## half-Heusler MgPtSn
PET-OMAD-S (machine-learned potential) results
remark: without LO-TO splitting
highest zone-center phonon: 240 cm-1

## TiCu3Zn4 (P4/mmm, tetragonal)
r²SCAN results
lattice constant a: 3.939 Å
lattice constant c: 6.813 Å
density: 7.854 g/cm³
mean distance to the nearest neighbour: 2.571 Å

## Pb3SnSe4 (C2/m, monoclinic), on the lattice of Pb3SnS4
LAK results
calculated smallest direct gap: 0.477 eV

## CsAlSe2 (Ama2, orthorhombic), on the lattice of CsAlTe2
EV93 results
mean electronic relative permittivity: 3.058
long-wavelength refractive index (mean over directions): 1.749

## Ga3PSb2 (P3m1, trigonal)
PBEsol results
formation energy: -0.14 eV/atom

## LaY4Cd (P4/mmm, tetragonal)
r²SCAN results
density of states within about 0.2 eV of the Fermi level: 1.362 states/eV per atom
Drude plasma energy (mean over directions): 2.672 eV
Drude plasma energy (in the basal plane): 2.929 eV
Drude plasma energy (along c): 2.062 eV
resistivity times mean free path, ρλ (mean over directions): 19.22 10⁻¹⁶ Ω m²
resistivity times mean free path, ρλ (in the basal plane): 16.62 10⁻¹⁶ Ω m²

## MgZnHgO3 (P2/m), +1% uniaxial strain along [001]
PBEsol results
remark: doubtful
mean electronic relative permittivity: 6.375
long-wavelength refractive index (mean over directions): 2.525

## Zr4CuZn (P4/mmm, tetragonal)
HSE06 results
formation energy: -0.16 eV/atom

## Ta3AlC2 MAX phase
MS-PBEl results
density of states within about 0.4 eV of the Fermi level: 0.185 states/eV per atom

## TaNbCSe2 (C2/m, monoclinic)
BEEF-vdW results
density of states within about 0.4 eV of the Fermi level: 0.229 states/eV per atom
energy of mixing from Nb2CSe2 and Ta2CSe2 in the R-3m structure: -2.415 meV/atom

## MgHgZn2O4 (Pmm2)
r²SCAN results
remark: doubtful
hole mass (harmonic mean over directions): 1.796 m_e

## In3GaP3As (Pm, monoclinic), -0.75% biaxial strain in the (001) plane
PBEsol results
volume: 24.4 Å³/atom

## Ba2SrLu4O9 (R3, rhombohedral)
r²SCAN results
density: 7.912 g/cm³
mean distance to the nearest neighbour: 2.253 Å
lattice constant a: 5.951 Å
lattice constant c: 24.76 Å
mean distance from Ba to its 3 nearest neighbours: 2.700 Å
mean distance from Sr to its 3 nearest neighbours: 2.511 Å

## NiIn4 (Pm-3m)
PET-OMat-S (machine-learned potential) results
longitudinal speed of sound in a polycrystal: 3.220 km/s
transverse speed of sound in a polycrystal: 1.549 km/s
elastic Debye temperature: 176.9 K

## MgHgS2 (Pmc2_1, orthorhombic)
HSE06 results
calculated smallest direct gap: 2.105 eV

## Cd2MgSTe2 (P3m1, trigonal)
PET-OMat-S (machine-learned potential) results
shear modulus (Hill average): 12.96 GPa
Young's modulus (Hill average): 35.00 GPa
elastic constant C11: 59.58 GPa
elastic constant C12: 29.56 GPa
elastic constant C13: 25.60 GPa
elastic constant C33: 69.05 GPa

## Mg2PAs3 (Cmc2_1, orthorhombic)
N12 results
remark: doubtful
static dielectric constant: 14.6

## MgCdS2 (I-42d, tetragonal)
r²SCAN results
elastic constant C33: 75.00 GPa
elastic constant C44: 28.78 GPa
Poisson's ratio (Hill average): 0.357
longitudinal speed of sound in a polycrystal: 4.976 km/s
transverse speed of sound in a polycrystal: 2.349 km/s
elastic Debye temperature: 273.0 K

## SrScPt2Zn (I-4m2, tetragonal)
SevenNet-0 (machine-learned potential) results
formation energy: -0.91 eV/atom

## Ag2CuAl3 (P-3m1, trigonal)
PET-OMat-S (machine-learned potential) results
remark: doubtful: the cell is unstable against strain in DFT
elastic constant C11: 107.6 GPa
elastic constant C12: 86.62 GPa
elastic constant C13: 75.13 GPa
elastic constant C33: 116.5 GPa
elastic constant C44: -5.40 GPa

## B1 CdO, on the lattice of CaO
PBEsol results
density of states within about 0.2 eV of the Fermi level: 0.274 states/eV per atom
mean Fermi velocity: 2.282 10⁵ m/s

## La2S2Se (Immm, orthorhombic)
r²SCAN results
volume: 33.4 Å³/atom

## K2Li4LaAcAs4 (C2/m, monoclinic)
r²SCAN results
remark: without LO-TO splitting
highest zone-center phonon: 384 cm-1

## NbPtCu2 (P4/mmm)
SCAN results
density of states within about 0.2 eV of the Fermi level: 0.973 states/eV per atom
mean Fermi velocity: 3.606 10⁵ m/s

## Zr4RuCu (Cmmm, orthorhombic), +1% biaxial strain in the (100) plane, other dimensions held
PET-OMAD-S (machine-learned potential) results
lowest optical phonon at the zone centre (negative if imaginary): 88.73 cm⁻¹

## VClBr3 (Pmn21)
rVV10 results
magnetic moment: 0.20 μB/atom

## Pd2Ni2GeSi (P4mm, tetragonal)
HSE06 results
formation energy: -0.67 eV/atom

## Pb3GeS4 (Amm2, orthorhombic)
LDA results
volume: 22.7 Å³/atom

## Pb2ScNbO6 (P4/mmm, tetragonal)
r²SCAN results
volume: 13.4 Å³/atom

## TiNb3CN3 (Pm-3m, cubic)
HSE06 results
calculated band gap: 0.00 eV

## BeZnTe2 (Cm, monoclinic)
HSE06 results
formation energy: -0.54 eV/atom

## Mo6PtIr (Pm-3, cubic)
PBEsol results
lowest optical phonon at the zone centre (negative if imaginary): 94.79 cm⁻¹